Computed values

B4 zinc monoxide, pair made of Ag substituting for Zn and Mg substituting for Zn (Ag_{Zn}–Mg_{Zn}), charge -1, atom: Mg with 4 O at 1.91 to 1.96 Å, part of the defect by PBEsol ΔSCF on r2SCAN geometries (remark: such values missed their lab check, which had only other elements; the frozen core may make Mg's shifts 10 to 20% too large) => Mg 2p core-level binding energy shift relative to substitutional Mg on the Zn site in charge state 0 -0.53 eV
hexafluoroacetylacetone (enol) adsorbed on Si(100)-(2×1), with one F on each dimer atom, coverage 0.85 per nm², intact by r2SCAN+rVV10 (remark: at best metastable, as a reacted form is lower in r2SCAN+rVV10) => minimum nonbonded C(ads)···F(surf) distance 2.76 Å, largest change in O–H bond distance upon adsorption -0.015 Å, largest change in C–F bond distance upon adsorption 0.012 Å
an extra Ar atom in amorphous Ti35Al15N50, in one cell, at the highest saddle of the easiest endless path, with nearby atoms Ti 2.41, Ti 2.49, Ti 2.60, N 2.64, N 2.66, Ti 2.66, N 2.72, N 2.76, Ti 2.84 Å away, without zero-point energy by PBEsol on rescaled r2SCAN geometries (remark: not checked against measurements; the glass itself settled at a site, which makes this unsure; a most stable site has a host atom moved to another place, and a lower one may have been missed; an unconverged hop may be higher; for H in metallic glasses such barriers are mostly above the measured ones; a learned potential made the glass) => diffusion activation energy ED 4.59 eV
m-hafnium(IV) oxide, interstitial Ir (Ir_{i}), charge +2, spin 1/2, about Ci symmetry by PBEsol on HSE06 geometries => total spin-up minus spin-down population of the Hf atoms 0.01 electrons, total spin-up minus spin-down population of the Ir atoms 0.69 electrons, total spin-up minus spin-down population of the O atoms 0.30 electrons
amorphous In-Ga oxide (In:Ga = 1:2), O atom (neighbours Ga at 1.80 Å (which has 4 O), In at 2.07 Å (4 O), Ga at 2.21 Å (4 O); 2.54 Å from the defect) at an O vacancy holding two H (charge 0; as two H on metals; the missing O was bonded to 2 In and 1 Ga; nearest metals Ga at 1.9 Å, Ga at 2.7 Å, In at 2.9 Å, Ga at 3.2 Å and In at 3.3 Å) by LAK on r2SCAN geometries (remark: such values missed their lab check; a learned potential made the glass) => ¹⁷O NMR quadrupolar coupling parameter C_Q -4.15 MHz, quadrupole asymmetry parameter η 0.79
(CH3)3CNH2(ads) → CH3C(CH2)(CH3)NH2(ads) + H(ads) on Ir(111) at a CH2CHCH2 precoverage of 2.9 nm⁻², 1.03 nm² cell by harmonic transition-state theory on optB88-vdW//rev-vdW-DF2 (remark: the same calculation in rev-vdW-DF2 missed its lab check on clean surfaces' barriers; may be too fast, as any rise to the separated fragments isn't counted) => lg(k_fwd/s⁻¹) at 200 °C 4.5, lg(k_fwd/s⁻¹) at 300 °C 5.9, lg(k_fwd/s⁻¹) at 400 °C 6.9
elementary step IrF6* → IrF5* + F* over Al/Ir-terminated IrAl(110) with 3.9 Al adatoms per nm², 1.02 nm² cell by harmonic transition-state theory on optB88-vdW//rev-vdW-DF2 (remark: the same calculation in rev-vdW-DF2 missed its lab check on clean surfaces' barriers; only an estimate, as no saddle converged; may be too fast, as any rise to the separated fragments isn't counted) => log10 of the reactive sticking coefficient at 300 °C 0.0
non-crystalline ZnSnO3, reaction Sn-O + NH3 → Sn-NH2 + H-O of one molecule with one Sn-O bond, at the bond with the lowest transition state found by rev-vdW-DF2 on r2SCAN+rVV10 geometries (remark: barely checked against measurements; a learned potential made the glass; probably about 0.2 eV too low, to judge by coupled cluster on molecules; the search is unsure in glasses with a metal; the attacked bond doesn't fully break; a higher saddle may lie on the way) => reaction barrier measured from the molecule's most stable state beside the bond 0.55 eV